At the HSE06 on r2SCAN geometries level, a Zn atom (neighbours O at 1.94 and 2.00 Å; H at 1.55 Å; nearest metal In at 2.93 Å; 1.55 Å from the defect) at an O vacancy holding one H (charge 0; as H on metal; the missing O was bonded to 1 In, 1 Ga and 1 Zn; nearest metals Zn at 2.1 Å, Ga at 2.2 Å, In at 2.3 Å, Zn at 2.8 Å and In at 3.0 Å) in amorphous InGaZnO4 with a low mass density of 5.24 g cm⁻³ (remark: not checked against measurements; a learned potential made the glass; the isotropic part lacks core polarization; this form is never the stable one in HSE06) shows an isotropic ⁶⁷Zn hyperfine coupling constant of -9.5 MHz, a ⁶⁷Zn hyperfine coupling Axx (smallest-magnitude principal value) of -6.3 MHz, a ⁶⁷Zn HFC tensor principal value of intermediate magnitude of -10.4 MHz and a principal ⁶⁷Zn hyperfine coupling constant of largest magnitude of -12.0 MHz.
According to LAK on r2SCAN geometries, a Zn atom (neighbours O at 1.87, 1.92, 2.16 and 2.20 Å; nearest metal Zn at 2.84 Å; 4.93 Å from the defect) at an O vacancy (charge +1; the missing O was bonded to 4 Zn; nearest metals Zn at 1.6 Å, Zn at 2.1 Å, Zn at 2.7 Å, Zn at 2.7 Å and Ga at 3.2 Å) in gallium zinc oxide (amorphous, 1 Ga per 5 Zn) (remark: not checked against measurements; a learned potential made the glass; the isotropic part lacks core polarization; this form is never the stable one in HSE06) has an isotropic ⁶⁷Zn hyperfine coupling constant of 6.7 MHz, a ⁶⁷Zn hyperfine coupling Axx (smallest-magnitude principal value) of 5.8 MHz, a ⁶⁷Zn HFC tensor principal value of intermediate magnitude of 6.5 MHz and a principal ⁶⁷Zn hyperfine coupling constant of largest magnitude of 7.9 MHz.
At the r2SCAN meta-GGA level, a Zn atom (neighbours O at 1.87, 1.96 and 1.98 Å; nearest metal Ga at 3.02 Å; 1.94 Å from the defect) with the most spin in its sphere at an O vacancy (charge +1; the missing O was bonded to 1 In, 2 Ga and 1 Zn; nearest metals Ga at 1.7 Å, Zn at 1.9 Å, In at 2.5 Å, Ga at 2.7 Å and Ga at 3.0 Å) in a-InGaZnO (In:Ga:Zn = 1:3:6) (remark: not checked against measurements; a learned potential made the glass; it may ionize in a larger cell; the isotropic part lacks core polarization; this form is never the stable one in HSE06) shows an isotropic ⁶⁷Zn hyperfine coupling constant of 226 MHz, a ⁶⁷Zn hyperfine coupling Axx (smallest-magnitude principal value) of 219 MHz, a ⁶⁷Zn HFC tensor principal value of intermediate magnitude of 220 MHz and a principal ⁶⁷Zn hyperfine coupling constant of largest magnitude of 240 MHz.